monoclinic Rb2TlTeSe (P21/m) was studied in r²SCAN+rVV10, where its plasma frequency ωp equals 2.55 eV, its Fermi velocity vF (rms) equals 8.81 ×10⁵ m/s, its product of electrical resistivity ρ and carrier mean free path λ equals 66.3 ×10⁻¹⁶ Ω m², its lowest plasma frequency ωp equals 0.09 eV, its largest intraband plasma frequency equals 4.42 eV and its resistivity scaling figure of merit ρλ for the best axis equals 22.2 ×10⁻¹⁶ Ω m².